Computed values

compound; symmetry; theory; result
monoclinic CuNb3O8; P21/c; r2SCAN; "rms atomic displacement of copper per Cartesian direction at 0 K 0.052 Å; rms atomic displacement of niobium per Cartesian direction at 0 K 0.034 Å; rms atomic displacement of oxygen per Cartesian direction at 0 K 0.056 Å"
tetragonal MnTaMoO6; P42nm; r2SCAN+U; "rms atomic displacement of manganese per Cartesian direction at 0 K 0.043 Å; rms atomic displacement of tantalum per Cartesian direction at 0 K 0.030 Å; rms atomic displacement of molybdenum per Cartesian direction at 0 K 0.032 Å; rms atomic displacement of oxygen per Cartesian direction at 0 K 0.055 Å"
NiAlCrO4; P41; r2SCAN+U; "rms atomic displacement of nickel per Cartesian direction at 0 K 0.039 Å; rms atomic displacement of aluminum per Cartesian direction at 0 K 0.042 Å; rms atomic displacement of chromium per Cartesian direction at 0 K 0.035 Å; rms atomic displacement of oxygen per Cartesian direction at 0 K 0.050 Å"
YAu2; I4/mmm; r2SCAN; "rms atomic displacement of yttrium per Cartesian direction at 0 K 0.038 Å; rms atomic displacement of gold per Cartesian direction at 0 K 0.036 Å"
monoclinic LiCuF4; P21/c; r2SCAN; "rms atomic displacement of lithium per Cartesian direction at 0 K 0.105 Å; rms atomic displacement of copper per Cartesian direction at 0 K 0.042 Å; rms atomic displacement of fluorine per Cartesian direction at 0 K 0.066 Å"
orthorhombic RbMn2Cl5; Cmcm; r2SCAN+U+rVV10; "rms atomic displacement of rubidium per Cartesian direction at 0 K 0.055 Å; rms atomic displacement of manganese per Cartesian direction at 0 K 0.053 Å; rms atomic displacement of chlorine per Cartesian direction at 0 K 0.062 Å"
AgGaSiS4; I-4; r2SCAN; "rms atomic displacement of silver per Cartesian direction at 0 K 0.052 Å; rms atomic displacement of gallium per Cartesian direction at 0 K 0.044 Å; rms atomic displacement of silicon per Cartesian direction at 0 K 0.049 Å; rms atomic displacement of sulfur per Cartesian direction at 0 K 0.054 Å"
triclinic Bi2MgF12; P-1; r2SCAN+rVV10; "rms atomic displacement of bismuth per Cartesian direction at 0 K 0.033 Å; rms atomic displacement of magnesium per Cartesian direction at 0 K 0.053 Å; rms atomic displacement of fluorine per Cartesian direction at 0 K 0.067 Å"
orthorhombic BaCuTe2O7; Ama2; r2SCAN; "rms atomic displacement of barium per Cartesian direction at 0 K 0.037 Å; rms atomic displacement of copper per Cartesian direction at 0 K 0.040 Å; rms atomic displacement of tellurium per Cartesian direction at 0 K 0.031 Å; rms atomic displacement of oxygen per Cartesian direction at 0 K 0.057 Å"
monoclinic CuAlTeSe; Cc; r2SCAN; "rms atomic displacement of copper per Cartesian direction at 0 K 0.053 Å; rms atomic displacement of aluminum per Cartesian direction at 0 K 0.053 Å; rms atomic displacement of tellurium per Cartesian direction at 0 K 0.038 Å; rms atomic displacement of selenium per Cartesian direction at 0 K 0.043 Å"
orthorhombic Sr2ScAlS5; Cmc21; r2SCAN; "rms atomic displacement of strontium per Cartesian direction at 0 K 0.045 Å; rms atomic displacement of scandium per Cartesian direction at 0 K 0.047 Å; rms atomic displacement of aluminum per Cartesian direction at 0 K 0.052 Å; rms atomic displacement of sulfur per Cartesian direction at 0 K 0.053 Å"
monoclinic Bi2(SeO4)(TeO3)2; C2/c; r2SCAN; "rms atomic displacement of bismuth per Cartesian direction at 0 K 0.035 Å; rms atomic displacement of tellurium per Cartesian direction at 0 K 0.036 Å; rms atomic displacement of selenium per Cartesian direction at 0 K 0.041 Å; rms atomic displacement of oxygen per Cartesian direction at 0 K 0.068 Å"